{"formula": "Au2Ag", "sg": "No. 141", "case": "neutral native silver interstitial (Ag(i)), 24-atom supercell, Ag-rich conditions", "xc": "PBEsol", "formation energy [eV]": 4.43}